| crystal | space group | system | theory | Seebeck coefficient at 300 K and a carrier concentration of 1e+18 cm⁻³ [μV K⁻¹] | Seebeck coefficient at 300 K and a carrier concentration of 1e+19 cm⁻³ [μV K⁻¹] | Seebeck coefficient at 300 K and a carrier concentration of 1e+20 cm⁻³ [μV K⁻¹] | Seebeck coefficient at 300 K and a carrier concentration of 1e+21 cm⁻³ [μV K⁻¹] |
|---|---|---|---|---|---|---|---|
| L12 Al3Lu | Pm-3m | positive charge carriers (holes) | HSE06 + spin-orbit coupling | 1 | 1 | 1 | 0 |